Calculated properties

Ca5MgCu2 in #71 | DFT (r2SCAN) | imaginary part of the dielectric constant due to interband transitions at 3 eV: 2.6 | imaginary part of the dielectric constant due to interband transitions at 5 eV: 2.7
Sc6C2Se3S in #12 | DFT (r2SCAN) | imaginary part of the dielectric constant due to interband transitions at 3 eV: 7.7 | imaginary part of the dielectric constant due to interband transitions at 5 eV: 10
Y2ScRh5Si2 in #127 | DFT (r2SCAN) | imaginary part of the dielectric constant due to interband transitions at 3 eV: 10 | imaginary part of the dielectric constant due to interband transitions at 5 eV: 9.2
CaRh4Ga6 in #187 | DFT (r2SCAN) | imaginary part of the dielectric constant due to interband transitions at 3 eV: 9.9 | imaginary part of the dielectric constant due to interband transitions at 5 eV: 6.9
ZrRh2Cu in #123 | DFT (r2SCAN) | imaginary part of the dielectric constant due to interband transitions at 3 eV: 26 | imaginary part of the dielectric constant due to interband transitions at 5 eV: 8.1
NbWCr4 in #216 | DFT (r2SCAN) | imaginary part of the dielectric constant due to interband transitions at 3 eV: 23 | imaginary part of the dielectric constant due to interband transitions at 5 eV: 21
Ca3Mg3In2Ga in #189 | DFT (r2SCAN) | imaginary part of the dielectric constant due to interband transitions at 0.5 eV: 42 | imaginary part of the dielectric constant due to interband transitions at 0.75 eV: 21 | imaginary part of the dielectric constant due to interband transitions at 1 eV: 26 | imaginary part of the dielectric constant due to interband transitions at 1.25 eV: 29 | imaginary part of the dielectric constant due to interband transitions at 1.5 eV: 32 | imaginary part of the dielectric constant due to interband transitions at 2 eV: 16
Mg5Ir6Si in #71 | DFT (r2SCAN) | imaginary part of the dielectric constant due to interband transitions at 0.5 eV: 66 | imaginary part of the dielectric constant due to interband transitions at 0.75 eV: 29 | imaginary part of the dielectric constant due to interband transitions at 1 eV: 13 | imaginary part of the dielectric constant due to interband transitions at 1.25 eV: 7.2 | imaginary part of the dielectric constant due to interband transitions at 1.5 eV: 6.9 | imaginary part of the dielectric constant due to interband transitions at 2 eV: 12
Zr6Ru5Cu in #71 | DFT (r2SCAN) | imaginary part of the dielectric constant due to interband transitions at 0.5 eV: 52 | imaginary part of the dielectric constant due to interband transitions at 0.75 eV: 41 | imaginary part of the dielectric constant due to interband transitions at 1 eV: 42 | imaginary part of the dielectric constant due to interband transitions at 1.25 eV: 35 | imaginary part of the dielectric constant due to interband transitions at 1.5 eV: 24 | imaginary part of the dielectric constant due to interband transitions at 2 eV: 20
HfAsTe in #71 | DFT (r2SCAN) | imaginary part of the dielectric constant due to interband transitions at 0.5 eV: 23 | imaginary part of the dielectric constant due to interband transitions at 0.75 eV: 22 | imaginary part of the dielectric constant due to interband transitions at 1 eV: 26 | imaginary part of the dielectric constant due to interband transitions at 1.25 eV: 40 | imaginary part of the dielectric constant due to interband transitions at 1.5 eV: 21 | imaginary part of the dielectric constant due to interband transitions at 2 eV: 10
Ba5Au2N2 in #12 | r²SCAN+rVV10 | imaginary part of the dielectric constant due to interband transitions at 3 eV: 6.0 | imaginary part of the dielectric constant due to interband transitions at 5 eV: 4.4
Zr2GaSi in #11 | DFT (r2SCAN) | imaginary part of the dielectric constant due to interband transitions at 0.5 eV: 23 | imaginary part of the dielectric constant due to interband transitions at 0.75 eV: 25 | imaginary part of the dielectric constant due to interband transitions at 1 eV: 22 | imaginary part of the dielectric constant due to interband transitions at 1.25 eV: 20 | imaginary part of the dielectric constant due to interband transitions at 1.5 eV: 20 | imaginary part of the dielectric constant due to interband transitions at 2 eV: 17
Ba2AuGa in #160 | r²SCAN+rVV10 | imaginary part of the dielectric constant due to interband transitions at 0.5 eV: 32 | imaginary part of the dielectric constant due to interband transitions at 0.75 eV: 36 | imaginary part of the dielectric constant due to interband transitions at 1 eV: 34 | imaginary part of the dielectric constant due to interband transitions at 1.25 eV: 27 | imaginary part of the dielectric constant due to interband transitions at 1.5 eV: 18 | imaginary part of the dielectric constant due to interband transitions at 2 eV: 9.1
CaAuSi in #194 | DFT (r2SCAN) | imaginary part of the dielectric constant due to interband transitions at 3 eV: 3.5 | imaginary part of the dielectric constant due to interband transitions at 5 eV: 7.6
Sc3PtAg2 in P4/mmm | DFT (r2SCAN) | imaginary part of the dielectric constant due to interband transitions at 3 eV: 6.4 | imaginary part of the dielectric constant due to interband transitions at 5 eV: 8.8
V3Al2 in C2/c | DFT (r2SCAN) | imaginary part of the dielectric constant due to interband transitions at 3 eV: 18 | imaginary part of the dielectric constant due to interband transitions at 5 eV: 7.1